DFT results

When RuO4 on hydroxylated monoclinic HfO2(001) with 7.6 bridging OH per nm² (coverage 0.95 per nm², intact) is calculated with r2SCAN+rVV10, the min. d(O–Hf), adsorbate O to surface Hf is 2.38 angstrom, the d_min(H···O) for O-H···O hydrogen bonds donated by the surface is 1.85 angstrom and the largest change in d(Ru–O) from the free to the adsorbed molecule is 0.041 angstrom.